Simulation summary

PBE+D3(BJ) run on wurtzite GaN (P63mc), (10-10) surface, 5.6 Å film (remark: doubtful: it includes the strain energy of another functional's geometry) finished: surface energy = 1.74 J m⁻²
r2SCAN+SOC run on (11-20) In2CS surface (P3m1, no. 156), 3.8 Å thick film (remark: doubtful: it includes the strain energy of another functional's geometry) finished: surface energy = 0.73 J m⁻²
PET-OMat-S+D3(BJ) (machine-learned potential) run on CdHgTe2 (R3m), (11-20) surface, 9.2 Å film finished: surface energy = 0.30 J m⁻²
SevenNet-0 (machine-learned potential) run on PtNi2Al3 intermetallic (Cmmm, no. 65), (100) slab, 4.1 Å thick film finished: surface energy = 1.34 J m⁻²
PBEsol run on NaBiS2 (R-3m), (11-20) surface, 6.1 Å film finished: surface energy = 0.70 J m⁻²
PBE run on HfSnO4 (P21/c), (001) surface, 10.8 Å film finished: surface energy = 1.29 J m⁻²
r2SCAN run on indium gallium aluminum phosphide (In3GaAlP5) (Imm2, no. 44), (010) slab, 4.0 Å thick film (remark: doubtful: it includes the strain energy of another functional's geometry) finished: surface energy = 0.65 J m⁻²
SevenNet-0 (machine-learned potential) run on (110) alpha-WB surface (I41/amd, no. 141), 4.4 Å thick film finished: surface energy = 2.44 J m⁻²
WC run on (111) face-centered cubic Au surface, 7.2 Å thick film (remark: doubtful: it includes the strain energy of another functional's geometry) finished: surface energy = 1.02 J m⁻² [measured: Au (fcc, Fm-3m): mean surface energy 1.4 J/m²]
EAM (force field) run on WMo intermetallic (Cmmm, no. 65), (010) slab, 9.0 Å thick film finished: surface energy = 2.36 J m⁻²
SevenNet-0 (machine-learned potential) run on In2Si2O7 (C2/m), (110) surface, 10.4 Å film finished: surface energy = 0.73 J m⁻²
MACE-MPA-0 (machine-learned potential) run on LiNiO2 (I41/amd), (001) surface, 4.2 Å film finished: surface energy = 1.23 J m⁻²
PBE run on PbF2 (Fm-3m), (111) surface, 13.6 Å film (remark: doubtful: it includes the strain energy of another functional's geometry) finished: surface energy = 0.17 J m⁻²
r2SCAN run on iridium palladium germanide (IrPdGe2) (Pmc21, no. 26), (010) slab, 18.6 Å thick film finished: surface energy = 1.58 J m⁻²
LDA run on manganese nickel phosphide (MnNiP) (Pnma, no. 62), (010) slab, 6.9 Å thick film (remark: doubtful: it includes the strain energy of another functional's geometry) finished: surface energy = 2.40 J m⁻²
LDA run on (001) Ga2PAs surface (C2/m, no. 12), 13.4 Å thick film (remark: doubtful: it includes the strain energy of another functional's geometry) finished: surface energy = 1.08 J m⁻²